According to GGA-PBEsol, Ti4InSbN2 [P-6m2] has a density of states within about 0.2 eV of the Fermi energy of 0.679 states/eV per atom, a Hill-averaged shear modulus GH of 69.17 GPa, an aggregate Young's modulus Y (VRH) of 179.8 GPa, a C11 of 225.2 GPa, a C12 of 129.0 GPa and a C13 of 96.08 GPa.
At the r2SCAN+SOC level, a (110)-oriented Hf3 Ru1 Zn2 surface [P4/mmm] (thickness t = 6.9 Å) shows a density of states within about 0.2 eV of the Fermi energy of 0.954 states/eV per atom.
According to HISS, Ge3 Ni1 Y1 [Cmmm] has a density of states within about 0.2 eV of the Fermi energy of 0.200 states/eV per atom.
According to HSE, the (101) surface of Hf5Te4 [I4/m] (14.1 Å film) has a density of states within about 0.2 eV of the Fermi energy of 0.456 states/eV per atom.
According to HISS, a slab model of the (001) surface of N1 Th1 (thickness ≈ 13 Å, Ti substituted for the outermost Th) has a density of states within about 0.2 eV of the Fermi energy of 0.568 states/eV per atom.
According to r²SCAN, the (101) surface of V5RhPt4 [P4/mmm] (10.6 Å film) has a density of states within about 0.2 eV of the Fermi energy of 0.925 states/eV per atom.
According to r²SCAN, the (110) surface of Ba2LaAu [P4mm] (8.3 Å film) has a density of states within about 0.2 eV of the Fermi energy of 1.395 states/eV per atom.
According to rVV10, a two-dimensional structure of Nb1 S6 Sn2 [R-3] (2L) has a density of states within about 0.2 eV of the Fermi energy of 0.242 states/eV per atom.